DFT (PBEsol) run on MgAu2Al (space group No. 225) finished: cell volume per atom = 16.5 Å3/atom
DFT (PBEsol) run on Hf2AgCu (space group P4mm) finished: ρ(300 K) = 15.6 uOhm cm